DFT results

RPBE ΔSCF on r2SCAN+rVV10 geometries run on pristine Ir(111), surface Ir atom (bonded to 9 Ir, and to C and Ir of the adsorbate; 0.3 Å above the adsorbate-free surface's top heavy atom) beside intact adsorbed (1,3-cyclohexadiene)(methylcyclopentadienyl)iridium, at a coverage of 0.98/nm² (remark: its lab check passed, but had no case like this; partly dissociated, with a bond stretched by over 18%) finished: EB(Ir 4f7/2) (EF = 0, calibrated to one experimental line) = 60.47 eV, ΔEB(Ir 4f7/2) relative to the substrate line = -0.33 eV